DFT results

Formula; Case; Method; Remark; Shortest edge of the pseudocubic cell [Å]; Middle edge of the pseudocubic cell [Å]; Longest edge of the pseudocubic cell [Å]
Y-doped antipolar orthorhombic Pbca HfO2 with 6.25% Y on the cation sites and 1.56% charge-compensating O vacancies on the O sites; clamped to the polar phase's (111) plane at +1% biaxial strain, in its own lowest orientation, one quasi-random Hf30Y2O63 cell; DFT-LDA; not checked against measurements; 5.019; 5.041; 5.199
ZrO2 in the tetragonal P42/nmc structure with Y replacing 12.5% of the cations, charge-balanced by vacancies on 3.12% of the O sites; clamped to the polar phase's (001) plane at 0% biaxial strain, in its own lowest orientation, one quasi-random Zr28Y4O62 cell; DFT (PBEsol); "not checked against measurements; the tetragonal cell is distorted, and is tetragonal only on average"; 5.090; 5.105; 5.268